Q: What does DFT-r2SCAN give for the Ba6PtRu2O12Cl2 (0001) surface (P-3m1) (outermost layer Cl, subsurface Ba)?
A: The surface formation energy is 0.18 J/m^2.

Task: estimate the r²SCAN+rVV10 with HSE06 band edges result for a Sb(Sn) center in chalcopyrite cadmium tin phosphide (I-42d) (in the growth limit that most favours this defect).
Answer: defect formation energy of the +1 charge state for EF at the valence band edge 0.27 eV, defect formation energy of the 0 charge state for EF at the valence band edge 1.46 eV and defect formation energy of the -1 charge state for EF at the valence band edge 2.94 eV

Task: estimate the DFT-r2SCAN result for the (001) surface of CaRhSn2 (Cmcm) (ending in Sn over CaRh).
Answer: mean in-plane tensile surface stress 0.8 N/m

Task: estimate the DFT-HSE06 result for a S(Cl) center in Mg2BrCl3 (R-3m).
Answer: (3+/+) transition level above the valence band 0.81 eV, (3+/+) transition level below the conduction band 5.71 eV, (+/0) donor level above the valence band 1.32 eV, (+/0) donor level below the conduction band 5.20 eV, (0/−) acceptor level above the valence band 2.51 eV and (0/−) acceptor level below the conduction band 4.01 eV

Q: What does r²SCAN with HSE06 band edges give for a C(N) center in InGa3N4 (P3m1) (1b site (1/3, 2/3, 0.44)) (remark: further charges may be stable)?
A: The unpaired-electron count n_unp at a net charge of 0 is 1 and the unpaired-electron count n_unp at a net charge of -1 is 0.00.

Q: What does DFT-r2SCAN give for the ZrSi2-type hafnium digermanide (010) surface (outermost layer Ge, subsurface Hf)?
A: The displacement of surface germanium atoms away from the middle of the slab is -0.09 Å.

Q: What does r²SCAN+rVV10 with HSE06 band edges give for a Se(Zn) center in MgZnSe2 (P3m1) (remark: further charges may be stable)?
A: The zero-phonon energy for hole capture at a centre of charge -2 is 1.86 eV, the Franck–Condon shift for hole capture at charge -2 is 0.55 eV, the luminescence peak if a centre of charge -2 captures a hole radiatively is 1.31 eV and the emission FWHM at 300 K for hole capture in charge state -2 is 0.40 eV.

Task: estimate the DFT-HSE06 result for the Rb3Sb2Br9 (10-12) surface (P-3m1) (outermost layer half a plane of Br, subsurface Sb, from the bulk band edges).
Answer: valence band maximum below the vacuum level 6.10 eV